Compound  Case  Method  Remark  Result
fluorite PtAl2(110) with one adsorbed H atom per cell  148 Å² surface cell  PBEsol + Boltzmann transport  the same calculation in r2SCAN missed its lab check on pure metals  diffuse scattering fraction 1 - p (0 for specular scattering) 0.482; direction-averaged (ρ − ρ_bulk)·d per surface of a thick film 6.99 μΩ cm nm; excess resistivity × film thickness per surface, thick-film limit, for current flow along [1-10] 6.07 μΩ cm nm; excess resistivity × film thickness per surface, thick-film limit, for current flow along [001] 7.91 μΩ cm nm; diffuse scattering cross section per defect 18.3 Å²; defect-induced increase in the resistivity-thickness product, scaled to a defect density of 1 nm⁻² 2.66 μΩ cm nm
clean, atomically flat fcc Ir(311)  1×1 lateral periodicity  LAK + Boltzmann transport  the same calculation in r2SCAN missed its lab check  diffuse scattering fraction 1 - p (0 for specular scattering) 0.705; direction-averaged (ρ − ρ_bulk)·d per surface of a thick film 5.20 μΩ cm nm; excess resistivity × film thickness per surface, thick-film limit, for current flow along [01-1] 3.54 μΩ cm nm; excess resistivity × film thickness per surface, thick-film limit, for current flow along [2-3-3] 6.86 μΩ cm nm; 1 - p, unrelaxed (0 for a specular surface) 0.703; Δρ·d per surface, thick-film limit, p = 0 7.37 μΩ cm nm
Ta adsorbed on Al-terminated NiAl(100) (CsCl structure, one adatom per cell)  surface area per cell: 131 Å²  r2SCAN + Boltzmann transport  this method missed its lab check on pure metals  diffuse scattering fraction 1 - p (0 for specular scattering) 0.375; one surface's contribution to (ρ − ρ0)d in a thick film 4.27 μΩ cm nm; diffuse scattering cross section per defect 46.3 Å²; defect-induced increase in the resistivity-thickness product, scaled to a defect density of 1 nm⁻² 5.27 μΩ cm nm
Ru-adsorbed bcc W(110), 1 Ru atom per simulation cell  surface area per cell: 114 Å²  PBEsol with spin–orbit coupling + Boltzmann transport  the same calculation in r2SCAN missed its lab check  diffuse scattering fraction 1 - p (0 for specular scattering) 0.349; direction-averaged (ρ − ρ_bulk)·d per surface of a thick film 5.51 μΩ cm nm; excess resistivity × film thickness per surface, thick-film limit, for current flow along [001] 5.90 μΩ cm nm; excess resistivity × film thickness per surface, thick-film limit, for current flow along [1-10] 5.11 μΩ cm nm; diffuse scattering cross section per defect 32.1 Å²; defect-induced increase in the resistivity-thickness product, scaled to a defect density of 1 nm⁻² 5.05 μΩ cm nm
O adatom on fcc Rh(110), one per surface cell  surface area per cell: 123 Å²  r2SCAN + Boltzmann transport  this method missed its lab check  diffuse scattering fraction 1 - p (0 for specular scattering) 0.596; direction-averaged (ρ − ρ_bulk)·d per surface of a thick film 3.56 μΩ cm nm; excess resistivity × film thickness per surface, thick-film limit, for current flow along [1-10] 2.92 μΩ cm nm; excess resistivity × film thickness per surface, thick-film limit, for current flow along [001] 4.21 μΩ cm nm; diffuse scattering cross section per defect 10.9 Å²; defect-induced increase in the resistivity-thickness product, scaled to a defect density of 1 nm⁻² 0.65 μΩ cm nm
Ta adatom on fcc Al(111), one per surface cell  surface area per cell: 111 Å²  PBEsol + Boltzmann transport  the same calculation in r2SCAN missed its lab check  diffuse scattering fraction 1 - p (0 for specular scattering) 0.812; one surface's contribution to (ρ − ρ0)d in a thick film 7.25 μΩ cm nm; diffuse scattering cross section per defect 35.6 Å²; defect-induced increase in the resistivity-thickness product, scaled to a defect density of 1 nm⁻² 3.18 μΩ cm nm
P21/m AuAl(010) with one adsorbed F atom per cell  160 Å² surface cell, cell with β = 92°  r2SCAN + Boltzmann transport  this method missed its lab check on pure metals; a wider cell would probably scatter more  diffuse scattering fraction 1 - p (0 for specular scattering) 0.283; direction-averaged (ρ − ρ_bulk)·d per surface of a thick film 5.80 μΩ cm nm; excess resistivity × film thickness per surface, thick-film limit, for current flow along [100] 7.98 μΩ cm nm; added resistivity times thickness per surface of a thick film (current perpendicular to [100]) 3.61 μΩ cm nm; diffuse scattering cross section per defect 8.0 Å²; defect-induced increase in the resistivity-thickness product, scaled to a defect density of 1 nm⁻² 1.64 μΩ cm nm
clean, flat (100) facet of MnP-structured RhSi with Si termination  as-cut spacing of 0.73 Å from the top layer to the (Si) layer below, primitive surface cell  PBEsol + Boltzmann transport  the same calculation in r2SCAN missed its lab check on pure metals  diffuse scattering fraction 1 - p (0 for specular scattering) 0.766; direction-averaged (ρ − ρ_bulk)·d per surface of a thick film 19.11 μΩ cm nm; excess resistivity × film thickness per surface, thick-film limit, for current flow along [010] 7.89 μΩ cm nm; excess resistivity × film thickness per surface, thick-film limit, for current flow along [001] 30.37 μΩ cm nm; 1 - p, unrelaxed (0 for a specular surface) 0.801; Δρ·d per surface, thick-film limit, p = 0 24.96 μΩ cm nm
MnP-type NiSi with a smooth, uncontaminated (010) surface  surface area per cell: 114 Å²  LAK + Boltzmann transport  the same calculation in r2SCAN missed its lab check on pure metals  diffuse scattering fraction 1 - p (0 for specular scattering) 0.400; direction-averaged (ρ − ρ_bulk)·d per surface of a thick film 8.69 μΩ cm nm; excess resistivity × film thickness per surface, thick-film limit, for current flow along [100] 4.91 μΩ cm nm; excess resistivity × film thickness per surface, thick-film limit, for current flow along [001] 12.48 μΩ cm nm; 1 - p, unrelaxed (0 for a specular surface) 0.329; Δρ·d per surface, thick-film limit, p = 0 21.75 μΩ cm nm
ideal flat Si-terminated WSi2(001) surface of the C11b phase, free of adsorbates  as-cut spacing of 1.32 Å from the top layer to the (Si) layer below, primitive surface cell  LAK + Boltzmann transport  the same calculation in r2SCAN missed its lab check on pure metals  diffuse scattering fraction 1 - p (0 for specular scattering) 0.004; one surface's contribution to (ρ − ρ0)d in a thick film 0.23 μΩ cm nm; 1 - p, unrelaxed (0 for a specular surface) 0.004; Δρ·d per surface, thick-film limit, p = 0 57.15 μΩ cm nm
fcc Cu(110) with one surface Cu vacancy per cell  surface area per cell: 108 Å²  r2SCAN + Boltzmann transport  this method missed its lab check  diffuse scattering fraction 1 - p (0 for specular scattering) 0.172; direction-averaged (ρ − ρ_bulk)·d per surface of a thick film 2.26 μΩ cm nm; excess resistivity × film thickness per surface, thick-film limit, for current flow along [1-10] 1.47 μΩ cm nm; excess resistivity × film thickness per surface, thick-film limit, for current flow along [001] 3.05 μΩ cm nm; diffuse scattering cross section per defect 6.7 Å²; defect-induced increase in the resistivity-thickness product, scaled to a defect density of 1 nm⁻² 0.88 μΩ cm nm
rough surface formed by placing 0.5 ML of PdSi atoms on randomly chosen lattice sites atop MnP-structure PdSi(010)  mean value from 2 model surfaces, 137 Å² per periodic surface cell  r2SCAN + Boltzmann transport  this method missed its lab check on pure metals  diffuse scattering fraction 1 - p (0 for specular scattering) 0.902; direction-averaged (ρ − ρ_bulk)·d per surface of a thick film 20.73 μΩ cm nm; excess resistivity × film thickness per surface, thick-film limit, for current flow along [100] 16.03 μΩ cm nm; excess resistivity × film thickness per surface, thick-film limit, for current flow along [001] 25.43 μΩ cm nm
ideal flat Al-terminated Al5Mo(10-11) surface of the R-3c phase, free of adsorbates  cut with its top layer 0.32 Å above the next (Al) layer, termination variant 1, primitive surface cell  PBEsol + Boltzmann transport  the same calculation in r2SCAN missed its lab check on pure metals  diffuse scattering fraction 1 - p (0 for specular scattering) 0.907; direction-averaged (ρ − ρ_bulk)·d per surface of a thick film 36.98 μΩ cm nm; excess resistivity × film thickness per surface, thick-film limit, for current flow along [1-210] 34.07 μΩ cm nm; excess resistivity × film thickness per surface, thick-film limit, for current flow along [10-1-2] 39.81 μΩ cm nm; 1 - p, unrelaxed (0 for a specular surface) 0.806; Δρ·d per surface, thick-film limit, p = 0 40.79 μΩ cm nm
clean, flat bcc Mo(310) surface  1×1 lateral periodicity  r2SCAN + Boltzmann transport  this method missed its lab check  diffuse scattering fraction 1 - p (0 for specular scattering) 0.568; direction-averaged (ρ − ρ_bulk)·d per surface of a thick film 7.03 μΩ cm nm; excess resistivity × film thickness per surface, thick-film limit, for current flow along [001] 7.58 μΩ cm nm; excess resistivity × film thickness per surface, thick-film limit, for current flow along [1-30] 6.48 μΩ cm nm; 1 - p, unrelaxed (0 for a specular surface) 0.586; Δρ·d per surface, thick-film limit, p = 0 12.38 μΩ cm nm
Ir-terminated CsCl-type IrAl(100) with a flat, clean surface  primitive surface cell  PBEsol + Boltzmann transport  the same calculation in r2SCAN missed its lab check on pure metals  diffuse scattering fraction 1 - p (0 for specular scattering) 0.008; one surface's contribution to (ρ − ρ0)d in a thick film 0.37 μΩ cm nm; 1 - p, unrelaxed (0 for a specular surface) 0.005; Δρ·d per surface, thick-film limit, p = 0 48.34 μΩ cm nm
Si-terminated fluorite CoSi2(111) under a thin melt-quenched Al2O3 layer  51 atoms/nm² layer, mean of 2 samples, as-cut d12 = 0.77 Å from top layer to next (Co) layer, surface cell 147 Å²  PBEsol + Boltzmann transport  the same calculation in r2SCAN missed its lab check on pure metals; a learned potential made the layer  diffuse scattering fraction 1 - p (0 for specular scattering) 0.826; one surface's contribution to (ρ − ρ0)d in a thick film 15.36 μΩ cm nm
L12 Al3Zr(111) with 16.4 O atoms per nm², deposited at random and annealed  mean value from 2 model surfaces, 116 Å² per periodic surface cell  r2SCAN + Boltzmann transport  this method missed its lab check on pure metals; a wider cell would probably scatter more  diffuse scattering fraction 1 - p (0 for specular scattering) 0.624; one surface's contribution to (ρ − ρ0)d in a thick film 10.96 μΩ cm nm
D019 Al3Y(0001) with one adsorbed H atom per cell  137 Å² surface cell  LAK + Boltzmann transport  the same calculation in r2SCAN missed its lab check on pure metals  diffuse scattering fraction 1 - p (0 for specular scattering) 0.479; one surface's contribution to (ρ − ρ0)d in a thick film 27.44 μΩ cm nm; diffuse scattering cross section per defect 21.7 Å²; defect-induced increase in the resistivity-thickness product, scaled to a defect density of 1 nm⁻² 12.45 μΩ cm nm
C54 TiSi2(001) with one adsorbed S atom per cell  157 Å² surface cell, with a the shortest axis and c the longest  PBEsol + Boltzmann transport  the same calculation in r2SCAN missed its lab check on pure metals; the bare face reconstructs in this cell  diffuse scattering fraction 1 - p (0 for specular scattering) 0.534; direction-averaged (ρ − ρ_bulk)·d per surface of a thick film 8.80 μΩ cm nm; excess resistivity × film thickness per surface, thick-film limit, for current flow along [100] 9.24 μΩ cm nm; excess resistivity × film thickness per surface, thick-film limit, for current flow along [010] 8.37 μΩ cm nm; diffuse scattering cross section per defect 45.2 Å²; defect-induced increase in the resistivity-thickness product, scaled to a defect density of 1 nm⁻² 7.46 μΩ cm nm
H/Ru(10-10) (hcp Ru) at 7.6 H atoms/nm² after random deposition and annealing  mean of 2 samples, cut with its top layer 0.78 Å above the next, 92 Å² surface cell  r2SCAN + Boltzmann transport  this method missed its lab check; the samples are probably one ordered structure  diffuse scattering fraction 1 - p (0 for specular scattering) 0.607; direction-averaged (ρ − ρ_bulk)·d per surface of a thick film 4.10 μΩ cm nm; excess resistivity × film thickness per surface, thick-film limit, for current flow along [1-210] 4.93 μΩ cm nm; excess resistivity × film thickness per surface, thick-film limit, for current flow along [0001] 3.26 μΩ cm nm
fcc Ir(111) under a thin melt-quenched TaN layer  layer of 45 atoms per nm², mean of 2 samples, 102 Å² surface cell  LAK + Boltzmann transport  the same calculation in r2SCAN missed its lab check; a learned potential made the layer  diffuse scattering fraction 1 - p (0 for specular scattering) 0.744; one surface's contribution to (ρ − ρ0)d in a thick film 4.41 μΩ cm nm
Hf-terminated CrB-type HfAl(010) with a flat, clean surface  cut with its top layer 1.00 Å above the next (Al) layer, primitive surface cell  PBEsol + Boltzmann transport  the same calculation in r2SCAN missed its lab check on pure metals  diffuse scattering fraction 1 - p (0 for specular scattering) 0.083; direction-averaged (ρ − ρ_bulk)·d per surface of a thick film 1.62 μΩ cm nm; excess resistivity × film thickness per surface, thick-film limit, for current flow along [100] 0.40 μΩ cm nm; excess resistivity × film thickness per surface, thick-film limit, for current flow along [001] 2.83 μΩ cm nm; 1 - p, unrelaxed (0 for a specular surface) 0.059; Δρ·d per surface, thick-film limit, p = 0 19.50 μΩ cm nm
Al-terminated θ-CuAl2(001) with 8.3 O atoms per nm², deposited at random and annealed  mean of 2 samples, 144 Å² surface cell  LAK + Boltzmann transport  the same calculation in r2SCAN missed its lab check on pure metals  diffuse scattering fraction 1 - p (0 for specular scattering) 0.713; one surface's contribution to (ρ − ρ0)d in a thick film 14.42 μΩ cm nm
rough surface formed by placing 0.5 ML of RuAl atoms on randomly chosen lattice sites atop CsCl-structure RuAl(110)  mean value from 2 model surfaces, 101 Å² per periodic surface cell  r2SCAN + Boltzmann transport  this method missed its lab check on pure metals; a lower electronic state was found but not used  diffuse scattering fraction 1 - p (0 for specular scattering) 0.770; direction-averaged (ρ − ρ_bulk)·d per surface of a thick film 8.40 μΩ cm nm; excess resistivity × film thickness per surface, thick-film limit, for current flow along [001] 4.76 μΩ cm nm; excess resistivity × film thickness per surface, thick-film limit, for current flow along [1-10] 12.04 μΩ cm nm
bcc Mo(211) under a thin melt-quenched Ta layer  layer atom density 25 per nm², sample mean (N = 2), simulation cell area 146 Å²  PBEsol + Boltzmann transport  the same calculation in r2SCAN missed its lab check; a learned potential made the layer; so thin a layer can crystallize, which makes the result depend on the cell  diffuse scattering fraction 1 - p (0 for specular scattering) 0.697; direction-averaged (ρ − ρ_bulk)·d per surface of a thick film 7.76 μΩ cm nm; excess resistivity × film thickness per surface, thick-film limit, for current flow along [1-1-1] 6.36 μΩ cm nm; excess resistivity × film thickness per surface, thick-film limit, for current flow along [01-1] 9.16 μΩ cm nm
D513 Ni2Al3(11-20) roughened by 0.5 monolayer of its own atoms on random lattice sites  mean value from 2 model surfaces, 135 Å² per periodic surface cell  r2SCAN + Boltzmann transport  this method missed its lab check on pure metals  diffuse scattering fraction 1 - p (0 for specular scattering) 0.858; direction-averaged (ρ − ρ_bulk)·d per surface of a thick film 26.09 μΩ cm nm; excess resistivity × film thickness per surface, thick-film limit, for current flow along [0001] 31.06 μΩ cm nm; excess resistivity × film thickness per surface, thick-film limit, for current flow along [1-100] 21.10 μΩ cm nm
clean, flat (100) facet of MnP-structured PtSi with Si termination  as-cut spacing of 0.96 Å from the top layer to the (Pt) layer below, primitive surface cell  LAK + Boltzmann transport  the same calculation in r2SCAN missed its lab check on pure metals  diffuse scattering fraction 1 - p (0 for specular scattering) 0.254; direction-averaged (ρ − ρ_bulk)·d per surface of a thick film 8.03 μΩ cm nm; excess resistivity × film thickness per surface, thick-film limit, for current flow along [010] 14.30 μΩ cm nm; excess resistivity × film thickness per surface, thick-film limit, for current flow along [001] 1.87 μΩ cm nm; 1 - p, unrelaxed (0 for a specular surface) 0.331; Δρ·d per surface, thick-film limit, p = 0 31.61 μΩ cm nm
fcc Cu(110) substrate with a thin melt-and-quench TiN coating  layer atom density 44 per nm², sample mean (N = 2), simulation cell area 108 Å²  PBEsol + Boltzmann transport  the same calculation in r2SCAN missed its lab check; a learned potential made the layer; so thin a layer can crystallize, which makes the result depend on the cell  diffuse scattering fraction 1 - p (0 for specular scattering) 0.887; direction-averaged (ρ − ρ_bulk)·d per surface of a thick film 11.62 μΩ cm nm; excess resistivity × film thickness per surface, thick-film limit, for current flow along [1-10] 11.22 μΩ cm nm; excess resistivity × film thickness per surface, thick-film limit, for current flow along [001] 12.03 μΩ cm nm
CsCl-structured OsAl(110) dosed with 7.9 O atoms per nm² at random positions and annealed  mean value from 2 model surfaces, 102 Å² per periodic surface cell  PBEsol with spin–orbit coupling + Boltzmann transport  the same calculation in r2SCAN missed its lab check on pure metals; the bare face reconstructs in this cell  diffuse scattering fraction 1 - p (0 for specular scattering) 0.630; direction-averaged (ρ − ρ_bulk)·d per surface of a thick film 7.32 μΩ cm nm; excess resistivity × film thickness per surface, thick-film limit, for current flow along [001] 5.40 μΩ cm nm; excess resistivity × film thickness per surface, thick-film limit, for current flow along [1-10] 9.23 μΩ cm nm
Si-terminated fluorite CoSi2(111) with one surface Co vacancy per cell  as-cut d12 = 0.77 Å, second layer (Co), 147 Å² surface cell  PBEsol + Boltzmann transport  the same calculation in r2SCAN missed its lab check on pure metals  diffuse scattering fraction 1 - p (0 for specular scattering) 0.644; one surface's contribution to (ρ − ρ0)d in a thick film 11.96 μΩ cm nm; diffuse scattering cross section per defect 45.4 Å²; defect-induced increase in the resistivity-thickness product, scaled to a defect density of 1 nm⁻² 8.44 μΩ cm nm
Al-terminated L12 Al3Sc(100) with a flat, clean surface  surface area per cell: 134 Å²  LAK + Boltzmann transport  the same calculation in r2SCAN missed its lab check on pure metals  diffuse scattering fraction 1 - p (0 for specular scattering) 0.018; one surface's contribution to (ρ − ρ0)d in a thick film 0.49 μΩ cm nm; 1 - p, unrelaxed (0 for a specular surface) 0.021; Δρ·d per surface, thick-film limit, p = 0 26.88 μΩ cm nm
D513 Cu2Al3(11-20) with one adsorbed O atom per cell  surface area per cell: 142 Å²  r2SCAN + Boltzmann transport  this method missed its lab check on pure metals; a wider cell would probably scatter more  diffuse scattering fraction 1 - p (0 for specular scattering) 0.456; direction-averaged (ρ − ρ_bulk)·d per surface of a thick film 12.95 μΩ cm nm; excess resistivity × film thickness per surface, thick-film limit, for current flow along [0001] 17.13 μΩ cm nm; excess resistivity × film thickness per surface, thick-film limit, for current flow along [1-100] 8.73 μΩ cm nm; diffuse scattering cross section per defect 21.3 Å²; defect-induced increase in the resistivity-thickness product, scaled to a defect density of 1 nm⁻² 6.04 μΩ cm nm